Computed values

unmodified (001) face of monoclinic-phase HfO2, etch step *HfBr2 + HBr(g) → *HfBr2-Br + H (on 1 O) (HBr splitting its H-Br bond; once the site has reacted with 2 HBr), 1.06 nm² cell by r²SCAN+rVV10 (remark: the surface is metastable, as it has a lower form) → hafnium-bromine distance in the transition-state geometry, for the bond that forms 3.45 angstrom, bromine-hydrogen distance in the transition-state geometry, for the bond that breaks 1.53 angstrom, lower-bound estimate of the imaginary harmonic frequency at the transition state 91 cm^-1